Simulation summary

formula  space group  method  remark  result
RuCu4Al5  P4/m  r2SCAN  -  atomic volume 13.0 Å^3/atom
InGaAlN3  P3m1  PET-OMat-S (machine-learned potential)  -  atomic volume 12.8 Å^3/atom
SrLiAuGeS2Se2  P1  PBEsol  doubtful: the cell and its end members may not have kept one structure  mixing energy relative to SrLi2GeS2Se2 and SrAu2GeS2Se2 in the C2 structure 19.98 meV atom⁻¹
Sr2CaB2O6  C2/m  PBEsol  -  Θ_D (elastic) 459.6 K